{"compound": "Ti2Ga3B", "space_group": "Imm2", "method": "PET-OMat-S (machine-learned potential)", "remark": "doubtful: the cell and its end members may not have kept one structure", "energy of mixing ΔE_mix (reference states: TiB2 and TiGa2, both in space group P6/mmm) [meV atom⁻¹]": 311.6}
{"compound": "TiGaB", "space_group": "P-6m2", "method": "RPA@r2SCAN", "remark": "doubtful: the cell and its end members may not have kept one structure", "energy of mixing ΔE_mix (reference states: TiB2 and TiGa2, both in space group P6/mmm) [meV atom⁻¹]": 393.0}
{"compound": "Ti2GaB3", "space_group": "Imm2", "method": "AM05", "remark": "doubtful: it includes the strain energy of another functional's geometry", "energy of mixing ΔE_mix (reference states: TiB2 and TiGa2, both in space group P6/mmm) [meV atom⁻¹]": 333.7}